First-principles data

r²SCAN gives the (100) CaLa$_{2}$Ru surface (C2/m) (thickness t = 6.3 Å) a surface formation energy of 0.44 J m⁻².

vdW-DF-cx gives the (100) CSi$_{7}$ surface (C2/m) (thickness t = 7.5 Å) (remark: doubtful: it includes the strain energy of another functional's geometry) a surface formation energy of 0.16 J m⁻².